Simulation summary

r2SCAN meta-GGA run on chalcopyrite CdSiAs2 (I-42d) finished: density = 5.033 g/cm³, mean nearest-neighbour distance = 2.436 Å, a-axis length = 5.918 Å, c = 10.94 Å, Si-site bond length averaged over the 4 nearest neighbours = 2.366 Å; vs measured: density = 5.117 g/cm³ (chalcopyrite, X-ray), a = 5.884, c = 10.882 Å (chalcopyrite, 298 K)
r2SCAN meta-GGA run on TiPtZn (P4mm, no. 99) finished: density = 11.49 g/cm³, mean nearest-neighbour distance = 2.706 Å, a-axis length = 2.834 Å, c = 11.09 Å, mean first-shell distance ⟨R⟩ for the Pt site = 2.873 Å
r2SCAN meta-GGA run on ScTaIr2 (Cmmm) finished: density = 15.58 g/cm³, mean nearest-neighbour distance = 2.786 Å, a-axis length = 6.107 Å, unit-cell edge length b = 7.195 Å, c = 2.962 Å, Ta-site bond length averaged over the 14 nearest neighbours = 2.965 Å
DFT (PBEsol) run on RbVOBr2Cl2 (C2, no. 5) finished: density = 3.300 g/cm³, mean nearest-neighbour distance = 2.267 Å, c = 7.068 Å, angle between the a and c axes of the conventional cell = 104.9 deg, mean nearest-neighbour (NN) separation for bromine = 2.412 Å, mean nearest-neighbour (NN) separation for chlorine = 2.274 Å
r2SCAN meta-GGA run on ordered InP0.75Sb0.25 (P3m1, no. 156) finished: density = 5.002 g/cm³, mean nearest-neighbour distance = 2.591 Å, a-axis length = 4.277 Å, c = 14.12 Å, In-site bond length averaged over the 4 nearest neighbours = 2.632 Å
DFT (PBEsol) run on BaAs (C2/m, no. 12) finished: density = 5.514 g/cm³, mean nearest-neighbour distance = 2.860 Å, a-axis length = 11.44 Å, unit-cell edge length b = 4.518 Å, c = 5.004 Å, angle between the a and c axes of the conventional cell = 98.71 deg
r2SCAN meta-GGA run on ZrN (P-62m) finished: density = 6.628 g/cm³, mean nearest-neighbour distance = 2.218 Å, a-axis length = 5.475 Å, c = 3.047 Å, N-site bond length averaged over the 5 nearest neighbours = 2.248 Å; vs measured: ZrN (Fm-3m): density = 7.1 g/cm³
r2SCAN meta-GGA run on Ta4Cu (Fmmm, no. 69) finished: density = 15.55 g/cm³, mean nearest-neighbour distance = 2.717 Å, a-axis length = 3.437 Å, unit-cell edge length b = 4.391 Å, c = 22.29 Å, Cu-site bond length averaged over the 14 nearest neighbours = 2.907 Å
r2SCAN meta-GGA run on BaSr2Cu6Ga3 (C2/m, no. 12) finished: density = 5.861 g/cm³, mean nearest-neighbour distance = 2.614 Å, a-axis length = 7.404 Å, unit-cell edge length b = 12.82 Å, c = 5.924 Å, angle between the a and c axes of the conventional cell = 114.5 deg
r2SCAN meta-GGA run on Sr2FeWO6 (strontium iron tungstate) (Fm-3m, no. 225) finished: density = 6.840 g/cm³, mean nearest-neighbour distance = 2.113 Å, a-axis length = 7.916 Å, Sr-site bond length averaged over the 12 nearest neighbours = 2.799 Å
r2SCAN meta-GGA run on MgAlPSe (R3m, no. 160) finished: density = 2.897 g/cm³, mean nearest-neighbour distance = 2.444 Å, a-axis length = 3.983 Å, c = 20.18 Å, Mg-site bond length averaged over the 4 nearest neighbours = 2.530 Å
r2SCAN meta-GGA run on CuMg2GaS4 (I-4, no. 82) finished: density = 3.128 g/cm³, mean nearest-neighbour distance = 2.334 Å, a-axis length = 5.488 Å, c = 10.93 Å, Mg-site bond length averaged over the 4 nearest neighbours = 2.445 Å